Simulation summary

Q: What does r²SCAN give for 211 MAX phase AlZr2C?
A: The N(EF) is 0.29 per eV per atom.

Task: estimate the HSE06 result for triclinic MnHg2TlCl8 (space group P-1, No. 2).
Answer: largest sphere-integrated Mn moment magnitude 3.71 Bohr magnetons

Q: What does r²SCAN give for orthorhombic Zn3Y3Ge (space group Imm2, No. 44)?
A: The ωp is 3.21 eV, the root-mean-square Fermi velocity is 3.77 ×10⁵ m/s, the ρλ is 18.8 ×10⁻¹⁶ Ω m², the ωp,min is 1.15 eV, the ħω_p (max) is 3.91 eV and the ρλ along the most favorable axis is 13.1 ×10⁻¹⁶ Ω m².

Q: What does r²SCAN give for tetragonal SnGaZn2Pd4 (space group P4/mmm, No. 123)?
A: The ε′(633 nm) is -6.1 and the imaginary part of the dielectric constant at a wavelength of 633 nm is 4.6.

Q: What does r²SCAN give for Sc4Ni2PdAg (space group R-3m)?
A: The unscreened Drude plasma energy is 5.24 eV, the lowest principal unscreened plasma frequency is 5.08 eV, the lowest plasmon energy is 12.31 eV, the plasmonic figure of merit −ε′/ε″ at 633 nm is 0.10, the solar absorptance αs (opaque) is 40 % and the daylight transmission at 10 nm thickness is 43 %.

Q: What does r²SCAN+rVV10 give for monoclinic AgNaS5 (space group P2/c, No. 13)?
A: The energy above the hull (EAH) is 60 meV atom⁻¹, the cohesive energy is 3.10 eV per atom and the mass density is 2.98 g/cc.

Task: estimate the r²SCAN result for RaSi7P10 (space group P1).
Answer: E_f -0.36 eV per atom

Q: What does r²SCAN+rVV10 give for rhombohedral SiAsTe3 (space group R-3, No. 148)?
A: The linear pressure coefficient of Eg is -49.6 meV/GPa, the calculated change in band gap per unit volumetric strain is 1.18 eV, the calculated volume deformation potential of the minimum direct band gap is 2.68 eV and the bulk modulus is 23.8 GPa.